Computed values

We ran r²SCAN+SOC on IrPtSn4 intermetallic (space group P4/mmm) (remark: doubtful) and found that its energy relative to the composition-weighted average of PtSn2 and IrSn2 in their Fm-3m forms is -34.36 meV per atom.